GFN1-xTB (tight binding) gives As3BiGa4 (space group P-43m) (+4.5% shear deformation between [001] and [110]) a strain energy per atom of 4.498 meV atom⁻¹ and a shear stress of 1.211 GPa.